1. Pd1 S3 Se2 Y6 in C2/m: DFT (r2SCAN) elastic constant (C44) 74.8 GPa, elastic constant (C55) 34.9 GPa, elastic constant (C66) 36.4 GPa, elastic constant (C15) 15.2 GPa, elastic constant (C25) -13.5 GPa, elastic constant (C35) -9.1 GPa
2. FeRhIrAl in F-43m: DFT (r2SCAN) states at Fermi level with spin-orbit coupling 0.53 per eV per atom, cohesive energy with spin-orbit coupling 5.63 eV/atom
3. Al1 K1 O8 Pt3 in Cm: DFT (r2SCAN) electron effective mass 4.40 electron masses
4. Ba1 Br6 Sn1 in C2/m: r²SCAN+rVV10 nearest neighbours (Sn–Br) 2.60 Å, nearest neighbours (Ba–Br) 3.45 Å
5. Co3 Cu1 Zr2 in P63/mmc: DFT (r2SCAN) interband ε2 (3 eV) 16, interband ε2 (5 eV) 8.6
6. Ca3Be2(HPO4)2(PO4)2·4H2O in P21/c: r²SCAN shifted to the HSE06 gap refractive index at 589 nm (along c) 1.57, refractive index at 589 nm (along b) 1.58, refractive index at 589 nm (perpendicular to the bc plane) 1.60; vs observed: refractive index = 1.586 (fransoletite, at 589 nm, greatest principal value)
7. Hf4 N5 in I4/m: DFT (r2SCAN) (remark: metallic, and in good metals electrons carry most of the heat) bulk over shear modulus 1.52, longitudinal sound speed 6.09 km/s, transverse sound speed 3.60 km/s, mean sound speed 3.99 km/s, Debye temperature 512 K, minimum lattice thermal conductivity 1.4 W/(m K)
8. F8 Mg1 Pd2 in C2/m: DFT (r2SCAN) field gradient Vzz (Mg) -1.00 ×10²¹ V/m², field gradient's asymmetry (Mg) 0.49, quadrupole coupling size (Mg) 4.83 MHz, highest NQR line (Mg) 1.39 MHz
9. Ba4 Fe1 O12 Pu3 in P-1: r²SCAN+U mean Bader basin volume (Ba) 23.5 Å³, mean Bader basin volume (Fe) 8.4 Å³, mean Bader basin volume (Pu) 14.9 Å³, mean Bader basin volume (O) 14.2 Å³
10. Br5 Cs1 Mn1 Rb2 in I4/mcm: r²SCAN+U+rVV10 electron effective mass 3.90 electron masses
11. Mg4 Pt4 Sc5 in I4/m: DFT (r2SCAN) states at the Fermi level 0.74 per eV per atom
12. C4H4CoN2O6V2 in C2/c: r²SCAN+rVV10 mean spins with what they induce (Co) 3 μB